Simulation summary

compound & system & method & remark & result \\
\hline
the gas-phase ion-pair formation e⁻ + OF → O⁺ + F⁻ + e⁻ & - & B2GP-PLYP-D3(BJ)//ωB97X-D3(BJ) & not checked against measurements & 0 K thermochemical threshold energy 12.32 eV \\
Br-covered Mo(110) (0.9 Br atoms per nm² on the terrace) & etch step *MoBr2 + *Br → MoBr3(g) (the Mo is an adatom, and takes Br from the terrace), in-plane supercell area: 1.12 nm2 & r2SCAN+rVV10 & not checked against measurements; a higher saddle may lie on the way; other bonds change too; the open-shell product is less sure; the saddle may be that of another motion & highest overall barrier between any state and a later state, with the desorption step counted 6.57 eV \\
Al(CH$_{3}$)Cl* → AlCl* + CH$_{3}$* on Rh(111) & - & RPBE//rev-vdW-DF2 & this method puts whole depositions too far uphill & reaction energy E$_{rxn}$, non-interacting separate adsorbates 0.04 eV \\
Al(CH3)2Cp adsorbed on Al/Ir-terminated IrAl(110) & - & rev-vdW-DF2 & - & shortest Al-Ir distance (adsorbate Al, surface Ir) 2.48 angstrom; nearest-neighbor distance from adsorbate Al to surface Al 2.60 angstrom; shortest C-Ir distance (adsorbate C, surface Ir) 2.21 angstrom; shortest C-Al distance (adsorbate C, surface Al) 2.35 angstrom; max. Al-C bond length (adsorbate) 2.39 angstrom; length of the longest C-C bond within the adsorbed species 1.52 angstrom \\